DFT results

r²SCAN run on CuAl2-type Ta2Ni (001), without spin polarization finished: work function Φ = 4.33 eV
r2SCAN+rVV10 run on ordered AuBr0.5Cl1.5 (110) (P-1, No. 2) finished: surface energy γ = 0.25 J/m2